HSE06 run on 21H-SiC (space group P3m1), -2% biaxial strain in the (0001) plane finished: mean electron mass = 0.49 electron masses [observed: unstrained SiC (α, P63mc): electron mass = 0.6 m_e (averaged effective mass)]
TPSS run on Cu₂AuInTiSe₄ (space group P4̄2m) (remark: doubtful) finished: mean electron mass = 0.81 electron masses
r2SCAN run on HfGeSi₂O₈ (space group P3), biaxially strained by +1.6% in the (0001) plane finished: mean electron mass = 0.62 electron masses
r2SCAN run on AgC₂N₃ (space group Cmcm), under uniaxial strain of +2% in the [001] direction finished: mean electron mass = 0.43 electron masses